First-principles data

According to r2SCAN+rVV10, an unsupported 6-cation-layer HfO2 (010) slab cleaved from the monoclinic P21/c phase (with 1 × (O replaced by 2 Cl) on each face per 26 Å² cell) (remark: the same calculation in HSE06 missed its lab check; the k-mesh can miss a band edge) has an ionization energy from the bulk VBM averaged over both surfaces of 8.61 eV.

According to one-shot HSE06 on r2SCAN+rVV10 orbitals and geometries, a free-standing (110) film of 6 cation layers cut from tetragonal (P42/nmc) Hf0.5Zr0.5O2 (indexed on a 3.6 × 3.6 × 5.2 Å cell, Hf and Zr in alternate planes, with 1 NH3 taken up on each face per 26 Å² cell) (remark: this method missed its lab check; it may have no barrier to the lower form; sensitive to the arrangement of H; only metastable; the k-mesh can miss a band edge) has an ionization energy from the bulk VBM averaged over both surfaces of 7.42 eV.

At the r2SCAN+rVV10 level, an unsupported (110) nanosheet comprising 6 cationic layers of t-ZrO2 (P42/nmc) (indexed on a 3.6 × 3.6 × 5.2 Å cell, in-plane lattice relaxed, with areas as cut, bare) (remark: not checked against measurements; the k-mesh can miss a band edge) shows an average ionization potential of the two surfaces of 7.64 eV, an electron affinity averaged over both surfaces of 3.85 eV and a theoretical bandgap energy (counting any surface states) of 3.79 eV.

According to one-shot HSE06 on r2SCAN+rVV10 orbitals and geometries, a free-standing (0001) film of 4 cation layers cut from hexagonal (P-3m1) La2O3 (indexed on a 3.9 × 3.9 × 6.1 Å cell, 2×2 cell, with 7 H2O taken up on each face per 53 Å² cell) (remark: not checked against measurements; the film left that phase as it relaxed, and what it became depends on the search; the phase may yet survive in DFT; some molecules are loosely bound and turn easily; sensitive to the arrangement of H; the k-mesh can miss a band edge) has an average ionization potential of the two surfaces of 6.04 eV, an electron affinity averaged over both surfaces of 0.72 eV and a theoretical bandgap energy (counting any surface states) of 5.32 eV.

At the r2SCAN+rVV10 level, an unsupported 6-cation-layer (100) slab cleaved from ferroelectric o-HfO2 (Pca21) (polar axis c, 1×2 cell, bare, doped with 1 La for Hf and 1 interstitial H per 51 Å² cell, dopants in the outermost cation layer) (remark: not checked against measurements; the doped film is only metastable; the k-mesh can miss a band edge) shows an ionization energy (IE) on the side nearer the dopant atoms of 6.55 eV, a far-side ionization potential (IP) of 7.67 eV, a depth of the conduction band minimum below the vacuum level of the face near the dopants of 2.26 eV, an electron affinity of the far surface of 3.38 eV and a theoretical bandgap energy (counting any surface states) of 4.30 eV.

At the HSE06 on r2SCAN+rVV10 geometries level, a free-standing α-PbO2-type (Pbcn) TiO2(001) slab with 3 cation layers (indexed on a 4.5 × 5.5 × 4.9 Å cell, bare) (remark: this method missed its lab check; the k-mesh can miss a band edge) shows an ionization energy from the bulk VBM averaged over both surfaces of 8.21 eV.